{"compound": "triclinic C8H7BrO2Ru", "space_group": "P-1", "method": "r2SCAN+D3(BJ)", "longest distance from H to its first shell of neighbours [Å]": 1.094}
{"compound": "triclinic C8H8ClNO6", "space_group": "P-1", "method": "HSE06+D3", "longest distance from H to its first shell of neighbours [Å]": 1.086}
{"compound": "triclinic C20H20AsF6O4S12", "space_group": "P-1", "system": "at 4 GPa", "method": "rVV10", "longest distance from H to its first shell of neighbours [Å]": 1.098, "change in volume [%]": -13.80}
{"compound": "triclinic C6H11NSe5", "space_group": "P1", "system": "at 8 GPa", "method": "HSE06+D3", "longest distance from H to its first shell of neighbours [Å]": 1.507, "change in volume [%]": -25.54}
{"compound": "C4H9NO4Se", "space_group": "Pc", "system": "+1.6% biaxial strain in the (001) plane", "method": "r2SCAN+D3(BJ)", "longest distance from H to its first shell of neighbours [Å]": 1.092, "strain normal to the (001) plane [%]": -1.614}
{"compound": "orthorhombic H4Hg2N2BrCl", "space_group": "Pmm2", "system": "+1.2% (001) biaxial strain", "method": "HSE06", "longest distance from H to its first shell of neighbours [Å]": 1.023, "strain normal to the (001) plane [%]": -1.349}
{"compound": "triclinic C4H5N3O2", "space_group": "P1", "system": "at 6 GPa", "method": "r2SCAN+D3(BJ)", "longest distance from H to its first shell of neighbours [Å]": 1.083, "change in volume [%]": -18.38}
{"compound": "triclinic C3H7PO2", "space_group": "P-1", "system": "at 2 GPa", "method": "HSE06+D3", "longest distance from H to its first shell of neighbours [Å]": 1.407, "change in volume [%]": -15.35}
{"compound": "C8H18N2O4", "space_group": "C2/m", "system": "at 6 GPa", "method": "r2SCAN+D3(BJ)", "longest distance from H to its first shell of neighbours [Å]": 1.089, "change in volume [%]": -18.39}
{"compound": "C8H18N2Te4", "space_group": "C2/m", "system": "-1.5% biaxial strain in the (100) plane", "method": "r2SCAN+D3(BJ)", "longest distance from H to its first shell of neighbours [Å]": 1.096}
{"compound": "triclinic C10H10Cl2CdN6O2", "space_group": "P-1", "method": "HSE06+D3", "longest distance from H to its first shell of neighbours [Å]": 1.083}
{"compound": "C31H16Br2N9", "space_group": "P-1", "system": "at 1.5 GPa", "method": "r2SCAN+D3(BJ)", "longest distance from H to its first shell of neighbours [Å]": 1.088, "change in volume [%]": -9.068}
{"compound": "monoclinic C8H8N4O2", "space_group": "P21/c", "method": "HSE06+D3", "longest distance from H to its first shell of neighbours [Å]": 1.094}
{"compound": "C13H12N2O2", "space_group": "P-1", "system": "at 1 GPa", "method": "rVV10", "longest distance from H to its first shell of neighbours [Å]": 1.100, "change in volume [%]": -6.353}
{"compound": "triclinic C20H10N4O2", "space_group": "P-1", "system": "at 1 GPa", "method": "r2SCAN+D3(BJ)", "longest distance from H to its first shell of neighbours [Å]": 1.084, "change in volume [%]": -5.235}
{"compound": "C34H26", "space_group": "P-1", "system": "at 0.5 GPa", "method": "rVV10", "longest distance from H to its first shell of neighbours [Å]": 1.093, "change in volume [%]": -3.511}
{"compound": "C10H8", "space_group": "P21/c", "system": "at 1.5 GPa", "method": "HSE06+D3", "longest distance from H to its first shell of neighbours [Å]": 1.084, "change in volume [%]": -9.706}
{"compound": "monoclinic C6H4BBrO2", "space_group": "C2/c", "system": "-2.25% (001) biaxial strain", "method": "HSE06+D3", "longest distance from H to its first shell of neighbours [Å]": 1.082}
{"compound": "triclinic C16H4F10N4", "space_group": "P-1", "system": "at 2 GPa", "method": "r2SCAN+D3(BJ)", "longest distance from H to its first shell of neighbours [Å]": 1.083, "change in volume [%]": -9.232}
{"compound": "monoclinic C4H4N8", "space_group": "P21/c", "system": "at 1.5 GPa", "method": "HSE06+D3", "longest distance from H to its first shell of neighbours [Å]": 1.076, "change in volume [%]": -8.394}
{"compound": "triclinic C16H4Cl4N4", "space_group": "P-1", "system": "+1% (010) biaxial strain", "method": "r2SCAN+D3(BJ)", "longest distance from H to its first shell of neighbours [Å]": 1.083}
{"compound": "triclinic C9H5N", "space_group": "P-1", "system": "+3% (010) biaxial strain", "method": "r2SCAN+D3(BJ)", "longest distance from H to its first shell of neighbours [Å]": 1.085, "strain normal to the (010) plane [%]": -1.079}
{"compound": "monoclinic C4H8N2OS", "space_group": "P21/c", "system": "at 4 GPa", "method": "r2SCAN+D3(BJ)", "longest distance from H to its first shell of neighbours [Å]": 1.091, "change in volume [%]": -18.01}
{"compound": "monoclinic C7H4NiO2S7", "space_group": "C2/c", "system": "at 4 GPa", "method": "r2SCAN+D3(BJ)", "longest distance from H to its first shell of neighbours [Å]": 1.089, "change in volume [%]": -15.30}
{"compound": "orthorhombic C4H11NO2Te", "space_group": "Pmn21", "system": "at 6 GPa", "method": "r2SCAN+D3(BJ)", "longest distance from H to its first shell of neighbours [Å]": 1.093, "change in volume [%]": -20.66}
{"compound": "monoclinic C8H8Br4", "space_group": "P21/c", "system": "+1.5% (001) biaxial strain", "method": "HSE06+D3", "longest distance from H to its first shell of neighbours [Å]": 1.097, "strain normal to the (001) plane [%]": -0.834}
{"compound": "monoclinic C8H4N2S2", "space_group": "P21/c", "system": "at 3 GPa", "method": "HSE06+D3", "longest distance from H to its first shell of neighbours [Å]": 1.080, "change in volume [%]": -15.41}
{"compound": "triclinic C22H4F8O2", "space_group": "P-1", "system": "at 6 GPa", "method": "r2SCAN+D3(BJ)", "longest distance from H to its first shell of neighbours [Å]": 1.079, "change in volume [%]": -17.35}
{"compound": "triclinic C6H4F8N2O6", "space_group": "P-1", "system": "at 1 GPa", "method": "HSE06+D3", "longest distance from H to its first shell of neighbours [Å]": 1.091, "change in volume [%]": -6.794}
{"compound": "monoclinic C8H10P2", "space_group": "P21/c", "system": "at 4 GPa", "method": "r2SCAN+D3(BJ)", "longest distance from H to its first shell of neighbours [Å]": 1.101, "change in volume [%]": -21.47}
{"compound": "H3PO4", "space_group": "Cm", "system": "at 1 GPa", "method": "HSE06+D3", "longest distance from H to its first shell of neighbours [Å]": 0.988, "change in volume [%]": -6.460}
{"compound": "orthorhombic C2H6Cl5TaTe", "space_group": "Cmc21", "system": "at 1 GPa", "method": "r2SCAN+D3(BJ)", "longest distance from H to its first shell of neighbours [Å]": 1.087, "change in volume [%]": -6.961}